Calculated properties

With GGA-PBEsol, we obtain for the band of the umbrella of CH3 bonded to Ga (mixed with the umbrella of CH3 bonded to two Zn; one mode per cell) at the reacting site after the step AlMe2* → AlMe* + Me* (earlier: AlMe3 monomer dissociates at its bond to Me) on bare amorphous InGaZnO4 (1.2 nm² cell) (remark: not checked against measurements; one small patch, and a learned potential made the glass; the product may have lower forms; rough, from few k-points) an IIR per cell (in-plane, x + y) of 0.9 km/mol.
With rev-vdW-DF2, we obtain for the band of the antisymmetric deformation of CH3 bonded to Si (6 modes per cell) at the reacting site before the step O-SiMe3* + AlCl3 → O-AlCl2* + SiMe3Cl (earlier: SiMe3(NMe2) binds at O-H and loses NMe2 as HNMe2) on (101)-oriented alpha-cristobalite SiO₂ with 4.9 Q3 Si-OH surface sites per nm² (simulation cell of 1.6 nm²) (remark: not checked against measurements) an IR intensity per cell with the field normal to the surface of 9.8 km/mol.